Simulation summary

crystal & symmetry & functional & result \\
\hline
La-Zn-Ga compound LaZn2Ga & #38 & r²SCAN & average La Bader charge 1.35 e; average Zn Bader charge -0.38 e; average Ga Bader charge -0.58 e \\
Y-Sc-Ru compound YSc4Ru5 & #123 & r²SCAN & bulk elastic modulus 144 GPa \\